A Pt atom occupying a Cu lattice site in Ba₂CuO₃ [Immm] (1 in every 5 substituted) was studied in HSE06, where its average DOS within approximately ±0.4 eV of the Fermi level equals 0.044 states/eV per atom.
Within BLYP+D3(BJ)-ATM, a Sn atom occupying a Mg lattice site in ilmenite-type magnesium metagermanate (1 in every 8 substituted) is found to have a substitutional energy of 6.07 eV.
An Al atom occupying a Pt lattice site (4-fold site) in La₂Pt₃HfGe₄ [P4̄m2] (16.7% Al-doped) was studied in r2SCAN+SOC, where its average DOS within approximately ±0.4 eV of the Fermi level equals 0.408 states/eV per atom.
the La₃Ni₂Ge₂(100) surface [Immm] (10.6 Å thick film) was studied in r²SCAN, where its work function φ equals 3.13 eV.
Pt₅S₄ [P2₁/c] was studied in r²SCAN, where its average DOS within approximately ±0.4 eV of the Fermi level equals 0.290 states/eV per atom.
Within HSE06, the LaPtAuAl₂(100) surface [P4/nmm] (8.7 Å thick film) is found to have a work function φ of 3.87 eV.
Within LDA, HfSnPtSe₆ [Cm] (remark: doubtful: it includes the strain energy of another functional's geometry) is found to have an enthalpy of formation of -0.65 eV atom⁻¹.
the Nb₆Cr₇(101̄1) surface [R3̄m] (8.3 Å thick film) was studied in r²SCAN, where its surface energy equals 3.03 J/m^2.